Computed values

With GGA-PBEsol, we obtain for a tungsten atom occupying an aluminum lattice site in aluminum arsenide (q = +1, 2 unpaired spins) a diagonal element of the isotropic on-site force-constant matrix of W of 16.8 eV/Å².